crystal  symmetry  case  method  average Mössbauer isomer shift (IS) referenced to CaSnO3 or SnO2 [mm/s]
Sn6In2Mg  C2/m  119Sn Mössbauer parameters  r2SCAN meta-GGA  2.13